PBEsol run on Mn-Pd-Pt compound MnPd2Pt (P4/mmm) finished: net moment = 1.05 μB per atom
HSEsol run on V-Ru-Ag-Zn compound VRuAgZn (F-43m), at the lattice parameters of VRuRhZn finished: net moment = 0.48 μB per atom
PBEsol run on W-Cu-Ni compound WCuNi2 (I-4m2), at the lattice parameters of WPtNi2 finished: net moment = 0.00 μB per atom
PBEsol run on iron cobalt boride (FeCo3B2) (Fmm2) finished: net moment = 0.82 μB per atom
r2SCAN run on MnS2 (R-3m) finished: net moment = 1.00 μB per atom
HSE06 run on Mg2Ru2O8ClF (Cm) (remark: doubtful: it relaxed to a cell whose proportions differ from the given one's by over 8%) finished: net moment = 0.14 μB per atom
B1WC run on nickel platinum fluoride (NiPtF6) (R-3), +1.5% (10-10) biaxial strain finished: net moment = 0.25 μB per atom [lab value: unstrained NiPtF6 (LiSbF6 type, R-3): saturation moment per atom = 0.136 μB (4.2 K, magnetization vs 1/H)]
AM05 run on FeSn2 (P4/mmm) finished: net moment = 0.54 μB per atom